Simulation summary

At the DFT (r2SCAN) level, Mg5Pd4Ni in P4/mmm (remark: doubtful) shows a mean density of states in a window of roughly ±0.2 eV centred on E$_{F}$ of 0.312 states/eV per atom.
At the SOGGA level, Zr2PdMn3Al2 in P3m1 shows a volume per atom of 16 A^3/atom.